Calculated properties

Q: What does hybrid DFT (HSE06) give for Ti2Fe2RhPdAl2 (space group P-4m2)?
A: The largest atomic spin magnetic moment is 1.557 μB.

Task: estimate the r2SCAN+SOC result for C12H11Cl3CoN6 (space group P-1, triclinic) (P = 0.5 GPa).
Answer: largest atomic spin magnetic moment 2.561 μB and highest atom-resolved orbital moment mL in absolute value 0.088 μB

Task: estimate the DFT (r2SCAN) result for FeTaNbO6 (space group Cm, monoclinic) (collinear up-up-down state).
Answer: largest atomic spin magnetic moment 3.644 μB and energy difference E − E(ferromagnetic start) 3.303 meV per Fe atom

Q: What does DFT (r2SCAN) give for IrPt4Ag3 (space group P3m1, trigonal) ((0001) plane strained biaxially by +1.5%) (remark: doubtful)?
A: The largest atomic spin magnetic moment is 0.707 μB.

Q: What does DFT (r2SCAN) give for Mg2CoPN4 (space group I-42m, tetragonal)?
A: The largest atomic spin magnetic moment is 2.748 μB.

Q: What does HSE06+D3(BJ) give for V2Hf2S5Se3 (space group Pm)?
A: The largest atomic spin magnetic moment is 1.575 μB.

Q: What does DFT (r2SCAN) give for U3O8 (triuranium octaoxide) (space group Cmmm, orthorhombic) (relaxed from Cmmm)?
A: The largest atomic spin magnetic moment is 0.833 μB.

Q: What does DFT (r2SCAN) give for RbAgRuCl6 (space group P312) (remark: doubtful: the cells may be in different spin or electronic states, so their differences needn't come from the stated change)?
A: The largest atomic spin magnetic moment is 1.325 μB.